With r2SCAN, we obtain for the (101) surface of MnPt4 (I4/m) an E_surf of 1.98 J/m².
Calculations on a (130) slab of Hf3AlN (hafnium aluminum nitride) (Cmcm) with r2SCAN yield an E_surf of 1.95 J/m².
With r2SCAN, we obtain for the (11-21) surface of HfBe5 (P6/mmm) an E_surf of 2.69 J/m².
Calculations on a (0001) slab of KZnAs (potassium zinc arsenide) (P6_3/mmc) with r²SCAN+rVV10 yield an E_surf of 0.57 J/m².
Calculations on the (310) surface of AgZnGaSe3 (C2221) with r²SCAN+rVV10 yield an E_surf of 0.47 J/m².
With r2SCAN, we obtain for a (010)-oriented intermetallic Ni5IrGa2 surface (Pbam) an E_surf of 2.06 J/m².
Calculations on a (210) slab of FeCo2B (iron cobalt boride) (Pnma) with r2SCAN yield an E_surf of 2.74 J/m².
Calculations on a (001)-oriented intermetallic Ti2MoPd surface (P4/mmm) with r²SCAN+rVV10 yield an E_surf of 2.21 J/m².